First-principles data

HSE06 gives Tl3AgH4 in Imm2 (remark: doubtful) a directionally averaged hole effective mass (harmonic mean) of 0.371 m0.